First-principles data

We ran rev-vdW-DF2 on atomic I adsorbed on Ni/Si-terminated NiSi(111) precovered with 1.9 (EtCp) per nm² (simulation cell of 1.54 nm² in the surface plane) and found that its minimum bond length from adsorbed-species iodine to surface silicon is 2.55 Å.